zinc-blende indium arsenide, Au substituting for In, neutral defect with 2 unpaired electrons, concentration 1 × 10²⁰ cm⁻³ by PBEsol (partly with r2SCAN force constants) + T-matrix and Boltzmann transport (remark: the same calculation in r2SCAN missed its lab check; leaves out scattering by the defect's spin or reorientation; from a small supercell, whose images affect the defect strongly; the host's gap nearly or wholly closes in this functional) -> avg. phonon-defect scattering rate (ΔM only, f = 0.5 THz) 0.046 ns⁻¹, avg. phonon-defect scattering rate (ΔM only, f = 1 THz) 3.0 ns⁻¹, avg. phonon-defect scattering rate (ΔM only, f = 1.5 THz) 14 ns⁻¹, avg. phonon-defect scattering rate (ΔM only, f = 2 THz) 9.8 ns⁻¹
reaction MoO2(acac)2* → MoO2(acac)* + acac* on Mo(110) precovered with 24.0 B per nm², 1.75 nm² cell, acac: acetylacetonate by optB88-vdW//rev-vdW-DF2 (remark: the same calculation in rev-vdW-DF2 missed its lab check on clean surfaces' barriers; the search may have missed a lower arrangement of the layer; the saddle is mainly another motion than the bond's breaking; it binds differently on the clean surface) -> ΔEa,app (covered − clean), with gas-phase reference states 3.97 eV
the aqueous cleavage of the Ge-Ge bond of Ge(GeH3)(OH)2-GeH3 (a cluster model of germanium) by HF, 4 further explicit waters, etchant at 1 mol/L, associative path by ωB97M-V/SMD//B3LYP-D4 (remark: this method missed its lab check; ωB97M-V's barriers for Ge and SiGe are far above those from measured etch rates) -> Δ‡G at 25 °C (greatest increase from the reactants or any preceding local minimum) 129.5 kJ/mol, log10 of the Eyring rate constant per bond (s⁻¹) at 25 °C and 1 M etchant -9.9, decimal logarithm of the second-order Eyring rate coefficient per bond in dm³ mol⁻¹ s⁻¹ at 25 °C and infinite dilution -9.9
amorphous Ga-Zn oxide (Ga:Zn = 1:2), Zn atom (bonded to 4 O at 1.90 to 2.21 Å), defect-free, quenched sample 3 by r2SCAN (remark: such values missed their lab check; a learned potential made the glass; the sign means little, as η is near 1) -> ⁶⁷Zn quadrupole coupling constant (C_Q) -25.5 MHz, quadrupole asymmetry parameter η 0.97
single In atom adsorbed on W(100) by r2SCAN+rVV10 (remark: this method missed its lab check on barriers; the program warned about an electronic state; the slab's magnetism may be an artefact) -> lowest-barrier direction's hop activation energy 0.835 eV
clean m-HfO2(-111), ligand transfer O* + TaF5 → O-TaF4* + F*, which hands F to a top Hf atom (originally bonded to 6 O), in-plane supercell area: 1.31 nm2 by r2SCAN+rVV10 -> F-Hf distance of the newly formed bond in the product 1.92 angstrom, Ta-O distance of the newly formed bond in the product 2.15 angstrom
cubic diamond (carbon), substitutional Pd, spin magnetic moments of 1 and 2 μB in charge states +1 and 0, respectively by DD-r2SCAN (remark: the spin is unsure) -> generalised configuration coordinate offset ΔQ between the +1 and 0 charge states 1.41 amu^½ Å, maximum atomic displacement between charge states +1 and 0 0.11 angstrom
hydroxylated w-ZnO(0001) with a bridging OH coverage of 5.6 nm⁻², C atom (in C5H14NOSn; bonded to H, 2 C and Sn) of the adsorbed product of the step O-Sn(iPr)(NMe2)2* + H2O → O-Sn(iPr)(NMe2)(OH)* + HNMe2 (earlier: Sn(iPr)(NMe2)3 binds at O-H and loses NMe2 as HNMe2), surface concentration Γ = 0.92 nm⁻² by PBEsol ΔSCF on r2SCAN+rVV10 geometries (remark: not checked against measurements; the slab has an unscreened polarization field; the product may have lower forms) -> core-level C 1s binding-energy shift (relative to C bonded to H, 2 C and Sn in gaseous Sn(iPr)(NMe2)3) -2.18 eV
F-43m phase of ZnTe with I-for-Te substitution at 6.25% of the Te positions (doping level 1.1×10²¹ cm⁻³), non-SOC calculation, ordered array of charge-neutral dopants, undoped r2SCAN+rVV10 cell parameters by TASK on r2SCAN geometries (remark: the same calculation in HSE06 missed its lab check) -> computed doping-induced band gap change between the host-like band edges 0.003 eV
Si3H8* + F* → SiH3SiH2SiH2* + HF* step on Si-terminated MoSi2(112) (tetragonal phase) at 14.5 nm⁻² F precoverage, periodic surface cell of 1.24 square nanometres by optB88-vdW//rev-vdW-DF2 (remark: the same calculation in rev-vdW-DF2 missed its lab check on clean surfaces' barriers; the layer has a lower arrangement that the search missed; the barrier may be far too high, as the path may not begin at the reactant's lowest pose; the surface itself rearranges; the layer rearranges into a higher form than its reference, and a lower one may exist; may include a further rebuilding of the surface) -> ΔEa,app (covered − clean), with gas-phase reference states 1.81 eV
reaction of adsorbed Ir(CH2CHCH2)3 with adsorbed O to give adsorbed Ir(CH2CHCH2)2(CH2CHCH) and adsorbed OH on Ir(111) pre-covered with 5.0 O atoms per nm², periodic surface cell of 1.61 square nanometres by rev-vdW-DF2 (remark: the barrier may be too high, as the path starts above the reactants' lowest state) -> d(C–H) at the transition state for the bond being cleaved 1.30 angstrom, forming H-O bond distance at the TS 1.45 angstrom, modulus of the imaginary harmonic frequency of the transition structure on a rigid slab 906 cm-1, net adsorbate charge at the transition state from Bader analysis -0.31 e, ZPE correction to the forward barrier -0.11 eV
Al(CH3)2Cl(ads) on (Al,Sc)-terminated Al3Sc(111) with N(CH3)2(ads) already present at 4.3 nm⁻², periodic surface cell of 1.16 square nanometres by RPBE//rev-vdW-DF2 (remark: the same calculation in rev-vdW-DF2 missed its lab check on clean surfaces; the surface itself rearranges; the layer rearranges into a higher form than its reference, and a lower one may exist; an adsorbed state may be short-lived) -> binding energy to the surface (negative if bound) 0.28 eV, coverage-induced change in adsorption energy from the clean surface (positive if weaker) 0.87 eV
elementary step SiH3N(CH3)2* → N(CH3)2* + SiH3* on the Si-terminated C54-TiSi2(111) slab bearing 8.8 additional Si adatoms per nm², periodic surface cell of 1.36 square nanometres by rev-vdW-DF2 -> d(N–Si) at the transition state for the bond being cleaved 2.05 angstrom, modulus of the imaginary harmonic frequency of the transition structure on a rigid slab 166 cm-1, net adsorbate charge at the transition state from Bader analysis -0.33 e, ZPE correction to the forward barrier -0.02 eV
reactant complex of the gas-phase ligand exchange Ni(Me-amd)2 + AlH3 → NiH(Me-amd) + AlH2(Me-amd), singlet; Me-amd: N,N'-dimethylacetamidinate by PW6B95-D3(BJ)//ωB97X-D3(BJ) (remark: not checked against measurements; spin-contaminated) -> H(298 K) − ΣH(free reactants, 298 K) -141.7 kJ/mol
a-SiOₓ (x = 1.5, Si44O66 model), reaction Si-O + HCl → Si-Cl + H-O of one molecule with one Si-O bond, TS structure for a 1.63 Å scissile bond chosen as representative, where the attacked silicon has 4 O ligands and the leaving oxygen binds 2 Si at 156° to the bond by r2SCAN+rVV10 (remark: the glass is a bond-switching model) -> imaginary frequency ν‡ with the rest of the glass network frozen 97 cm-1, interatomic distance from the attacked Si center to the leaving-group O 1.95 angstrom, Si–Cl_mol distance at the attacked Si 2.40 angstrom, r(Cl_mol···H_transferred) 1.99 angstrom, O(leaving)–H(transferred) distance 1.00 angstrom
Nb-substituted perovskite KTaO3 (2 Nb on Ta sites per 8 formula units), single SQS, zero stress, space group Cm by r2SCAN+rVV10 (remark: not checked against measurements) -> O character of the VBM 1, fraction of Ta character at the bottom of the conduction band 0.60, fraction of Nb character at the bottom of the conduction band 0.32, fraction of O character at the bottom of the conduction band 0.05
amorphous In-Zn oxide (In:Zn = 1:1), defect-free by LAK on r2SCAN geometries (remark: such values missed their lab check; a learned potential made the glass) -> mean absolute ¹⁷O quadrupolar coupling constant C_Q averaged over 7 quenched samples 2.49 MHz, average magnitude of the ¹⁷O quadrupole coupling constant C_Q, lowest of 7 melt-quenched structures 2.36 MHz, maximum over 7 quenched structures of the average absolute quadrupolar coupling C_Q for ¹⁷O 2.71 MHz, 1σ spread in mean magnitude of C_Q for ¹⁷O between 7 independently quenched samples 0.12 MHz, average absolute ⁶⁷Zn quadrupole coupling constant C_Q over 7 quenched models 21.6 MHz, minimum mean magnitude of the ⁶⁷Zn nuclear quadrupole coupling constant C_Q over 7 quenched samples 19.3 MHz
interstitial H near the HfO2/In-terminated InAs(001) interface, 6.2 Å into the InAs from interface 1, the upper cation-terminated (001) face of InAs against HfO2, bonded to 1 As at charge +1, bonded to 1 In at charge -1 by HSE06 (remark: one site in one model; one charge is only metastable; its depth differs with its charge; this method missed its lab check; includes rebonding) -> mass-weighted structural difference between the equilibrium geometries in charge states +1 and -1 12.6 amu^½ Å
amorphous 2:1:1 indium-gallium-zinc oxide, Zn atom (bonded to 4 O; 3.72 Å from the defect) at an O vacancy holding one H (charge -1; as H on metal; the missing O was bonded to 1 Ga and 2 Zn; nearest metals Zn at 1.6 Å, Ga at 1.6 Å, Zn at 2.6 Å, Zn at 2.7 Å and Zn at 3.4 Å) by r2SCAN (remark: not checked against measurements; a learned potential made the glass; it may ionize in a larger cell; metals trap two of the electrons, and in HSE06 such forms are almost never as stable as charge +1; without the cell's charged background, about 0.2 eV higher per unit of positive charge; with the core hole its sign may differ) -> Zn 1s binding energy shift without final-state effects, relative to the Zn average in the defect-free film 0.00 eV, Zn 1s binding energy shift without final-state effects, relative to the same atom in the absence of the defect -0.16 eV
amorphous In-Ga oxide (In:Ga = 1:1), O atom (bonded to 3 In at 2.05 to 2.13 Å), defect-free, quenched sample 7 by r2SCAN (remark: such values missed their lab check; a learned potential made the glass) -> oxygen-17 quadrupolar coupling C_Q 5.04 MHz, quadrupole asymmetry parameter η 0.55
a-InZnO (In:Zn = 2:1), O atom (bonded to 3 In and 1 Zn; 3.85 Å from the defect) at interstitial H (charge -1; as a hydroxyl; nearest metals In at 2.2 Å, In at 2.5 Å, Zn at 2.5 Å, In at 2.9 Å and Zn at 3.2 Å) by HSE06 on r2SCAN geometries (remark: such values missed their lab check; a learned potential made the glass; it may ionize in a larger cell; metals trap two of the electrons, and in HSE06 such forms are almost never as stable as charge +1) -> oxygen-17 quadrupolar coupling C_Q 2.01 MHz
amorphous In-Zn oxide (In:Zn = 5:1), O atom (of a hydroxyl; neighbours In at 2.24 Å (which has 6 O), In at 2.27 Å (6 O), In at 2.33 Å (6 O); H at 1.007 Å; 1.01 Å from the defect) at interstitial H (charge +1; as a hydroxyl; nearest metals Zn at 2.2 Å, In at 2.5 Å, In at 2.5 Å, Zn at 2.7 Å and In at 2.8 Å), 1 eV broadening, energy scale calibrated to ZnO's measured peak by r2SCAN with half a core hole (remark: not checked against measurements; a learned potential made the glass) -> O K-edge XAS peak cross-section (1st of 3 peaks) 0.83 Mb, X-ray absorption cross-section σ at the 2nd of 3 O K-edge peaks 0.93 Mb, σ_peak (O K-edge XAS, peak 3 of 3) 1.46 Mb
trimolybdenum silicide (space group Pm-3n), Br interstitial defect, ground-state configuration, 1 Si and 3 Mo around Br, matrix Si forced out of lattice positions, Br supplied by HBr with loss of H2 by r2SCAN+rVV10 on rescaled r2SCAN geometries (remark: not checked against measurements; the small cell strains the interstitial, raising its energy) -> E_sol (no ZPE) 10.51 eV, ZPE-corrected solution energy (ZPE from r2SCAN) 10.53 eV
the aqueous equilibrium [Ru(H2O)6]²⁺ + C10H12N2O8⁴⁻ ⇌ [Ru(C10H12N2O8)(H2O)]²⁻ + 5 H2O, ligand, in any protonation state: ethylenediaminetetraacetate by ωB97M-V/C-PCM//B3LYP-D4 with no outer waters (remark: the same calculation in ωB97M-V/SMD missed its lab check) -> log10 of the complex formation constant at 25 °C 65.3
alpha-aluminum oxide (space group R-3c), Cl–Mg defect pair (Cl_O–Mg_Al), charge +1, spin 1/2, about C1 symmetry, nucleus: Al with 6 O at 1.82 to 2.03 Å, 1.86 Å from the atom with the most spin by HSE06 (remark: this charge is never the stable one) -> quadrupole coupling constant CQ(²⁷Al) -3.20 MHz, η 0.89, spin density integrated over the atom's Voronoi cell -0.009 electrons, s-orbital spin population in the atom's PAW sphere -0.003 electrons, PAW-sphere p spin population of the atom -0.005 electrons, d contribution to the site's PAW-sphere spin magnetisation -0.002 electrons
wurtzite aluminum nitride (space group P6_3mc), Be–vacancy defect pair (Be_Al–V_N), charge +1, spin 1/2, about Cs symmetry, nucleus: Al with 4 N at 1.88 to 1.91 Å, 3.0 Å from the atom with the most spin, mean of 2 alike by PBEsol on HSE06 geometries (remark: the sign means little, as η is near 1) -> quadrupole coupling constant CQ(²⁷Al) -2.66 MHz
the reaction Ni(CH2CHCH2)2* → Ni(CH2CHCH2)(CH2CCH2)* + H* on Si-terminated NiSi2(111) precovered with 15.6 Ni per nm², 1.15 nm² cell by r2SCAN+rVV10//rev-vdW-DF2 (remark: the same calculation in rev-vdW-DF2 missed its lab check on clean surfaces' barriers; an adsorbed state may be short-lived) -> ETS − EIS, with the adsorbed reactant as initial state 0.89 eV
a-InGaO (In:Ga = 1:5), O atom (of a hydroxyl; neighbours Ga at 1.87 Å (which has 4 O), Ga at 2.06 Å (5 O); H at 0.972 Å; 0.97 Å from the defect) at interstitial H (charge +1; as a hydroxyl; nearest metals Ga at 2.4 Å, Ga at 2.5 Å, Ga at 2.6 Å, Ga at 2.8 Å and Ga at 3.1 Å) by HSE06 on r2SCAN geometries (remark: such values missed their lab check; a learned potential made the glass; includes a lasting rearrangement of the glass) -> oxygen-17 quadrupolar coupling C_Q 7.14 MHz, quadrupole asymmetry parameter η 0.69
amorphous 5:1:6 indium-gallium-zinc oxide, Ga atom (bonded to 4 O; 3.84 Å from the defect) at an O vacancy (charge +2; the missing O was bonded to 2 In and 2 Zn; nearest metals Zn at 2.2 Å, In at 2.2 Å, Zn at 2.6 Å, In at 2.6 Å and Ga at 3.3 Å) by r2SCAN (remark: such values missed their lab check; a learned potential made the glass) -> C_Q (e²qQ/h) of ⁷¹Ga -7.7 MHz, quadrupole asymmetry parameter η 0.70
amorphous 3:1:1 indium-gallium-zinc oxide, O atom (neighbours Zn at 1.93 Å (which has 4 O), In at 2.10 Å (5 O), In at 2.18 Å (6 O), In at 2.22 Å (6 O)), undefected host, quenched structure no. 5, broadening width 1 eV, energies corrected to reproduce the experimental peak in ZnO by r2SCAN with half a core hole (remark: not checked against measurements; a learned potential made the glass) -> O K-edge XAS peak cross-section (1st of 4 peaks) 1.10 Mb, X-ray absorption cross-section σ at the 2nd of 4 O K-edge peaks 0.92 Mb, σ_peak (O K-edge XAS, peak 3 of 4) 0.93 Mb, O K-edge absorption cross section at the 4th of 4 peaks 0.79 Mb
Zr-substituted perovskite PbTiO3 (1 Zr on Ti sites per 8 formula units), SG P4mm, σij = 0, pseudocubic a ≤ b ≤ c by PBEsol (remark: not checked against measurements; functionals give different forms of the perovskite cell; includes local shifts around the defects) -> mean polar displacement Δ_Ti along a 0.000 angstrom, average b-axis polar displacement of titanium atoms 0.000 angstrom, mean Ti polar displacement along the c axis 0.351 angstrom
bare Nb(110), ordered monolayer of the phosphonic acid C6H7O3P (R-PO(OH)2 → RPO3H* + ½ H2, R = phenyl) by r2SCAN+rVV10 on rev-vdW-DF2 geometries (remark: not checked against measurements; a small difference, which magnifies errors; at one density or more, a ring has leant over, and binds through its carbons; at one density or more, a proton has passed between the heads, so the equation gives their average form) -> grafting energy per additional molecule between grafting densities of 3.72 and 4.34 nm⁻² (negative = favourable) -0.6 eV